DFT results

W3Fe4Ga (space group Pmmm) by PBEsol (remark: doubtful) → formation energy 0.04 eV per atom
TiNbMoCo (space group Imm2), (010) surface, 6.4 Å film by AM05 (remark: doubtful: it includes the strain energy of another functional's geometry) → surface energy 2.63 J/m²
YHfPt6 (space group P4/mmm), neutral Pt vacancy (next to 8 Pt and 4 Y), 32-atom cell, from the pure elements by PET-OMat-S (machine-learned potential) → formation energy 1.68 eV
tetragonal ScCoIn5 (space group P4/mmm, No. 123), substitutional copper on the cobalt site (CuCo), 1 in 4 by HSE06 (remark: doubtful) → substitution energy -0.20 eV
(110)-oriented tetragonal NbAu4 surface (space group I4/m, No. 87), 13.5 Å film by PBEsol → density of states within about 0.2 eV of the Fermi level 0.604 states/eV per atom
monoclinic SrW2O6 (space group C2/m, No. 12), neutral vacancy on the tungsten sublattice (VW), 27-atom cell by HSE06 → theoretical widest gap near the Fermi level 5.100 eV, theoretical gap between filled and empty levels 5.100 eV
trigonal Zr2TaNbTe8 (space group P-3m1, No. 164), substitutional selenium on the tellurium site (SeTe) (site 1 of 4), 1 in 24 by r2SCAN+D3(BJ) → lattice constant a 3.825 Å, lattice constant c 27.01 Å, mean distance from the doped site to its 3 nearest neighbours 2.608 Å, change in volume per atom -0.658 %
(10-11)-oriented rhombohedral Ag2ZrCl6 surface (space group R-3, No. 148), 10.9 Å film by mBEEF → electron affinity 4.49 eV
monoclinic Ti4Co3IrGe4 (space group Pm, No. 6) by r²SCAN → volume 14.0 Å³ per atom
Ge6SiC (space group P1), neutral Ge vacancy (site 1 of 6), 32-atom cell by BEEF-vdW → density of states within about 0.4 eV of the Fermi level 0.211 states/eV per atom
Mg2Cd4SeTe5 (space group Pmm2), Au substituting for Mg (site 2 of 2), 1 in 4 by optB88-vdW (remark: doubtful: the cell isn't fully relaxed) → substitution energy 2.63 eV
rhombohedral CoPt2Cu2 (space group R-3m, No. 166) by EAM (force field) → lowest optical phonon at the zone centre (negative if imaginary) 44.46 cm⁻¹
(100)-oriented orthorhombic Sr2Pd2Ga surface (space group Fdd2, No. 43), 7.6 Å film by HSE06 (remark: doubtful: it includes the strain energy of another functional's geometry) → surface energy 0.86 J/m²
(10-11)-oriented rhombohedral Ni3Sn2 surface (space group R-3m, No. 166), 4.4 Å film by r²SCAN → work function 4.54 eV
monoclinic Ta4CS5 (space group C2/m, No. 12) by r²SCAN → formation energy -1.11 eV per atom
cubic AlN (space group F-43m, No. 216), substitutional palladium on the aluminum site (PdAl), 1 in 27 by PBEsol → substitution energy 6.87 eV
Ti2MoAl, (110) film, about 14 Å thick, with Nb for the outermost Ti by mBEEF → work function 4.87 eV
monoclinic Mg2CdZnO4 (space group Cm, No. 8) by PBEsol → volume 12.9 Å³ per atom
WMo2Se4Te2, substitutional sulfur on the selenium site (SSe) (site 2 of 4) in a sheet, 1 in 12 by HSE12 (remark: doubtful) → ionization potential 5.93 eV
Ag4Cu3 (space group R-3m), neutral Ag vacancy (next to 9 Ag and 3 Cu), 28-atom cell by LDA → density of states within about 0.4 eV of the Fermi level 0.283 states/eV per atom
orthorhombic Mg2Sc4Sn3Si (space group Amm2, No. 38) by r²SCAN → volume 22.1 Å³ per atom
hexagonal ZrNi2Sn (space group P63/mmc, No. 194) by r²SCAN → formation energy -0.53 eV per atom
BaCaSn, (001) surface slab, about 10 Å thick by HSE06 → electron affinity 1.92 eV
trigonal InSbCl6 (space group P312, No. 149), neutral vacancy on the chlorine sublattice (VCl), 24-atom cell by PBEsol+D3(BJ) → net spin moment of the cell 0.999 μB, largest spin moment on one atom 0.287 μB